Calculated properties

r2SCAN (on a learned potential's structure, grain ang: 18, mesh ang: 45, relaxed ang: 10) predicts that a Σ11(332) GB in molybdenum has a specific grain-boundary energy of 1.932 J m-2.